First-principles data

According to PBEsol ΔSCF on r2SCAN geometries, Ca on Hf's site next to Nb on Hf's site in monoclinic HfO2 (P21/c) (charge -1, atom: Ca with 7 O at 2.20 to 2.39 Å, part of the defect) (remark: such values missed their lab check, which had only other elements) has a Ca 2p BE shift referenced to the calcium-on-hafnium defect with charge -2 of 0.36 eV.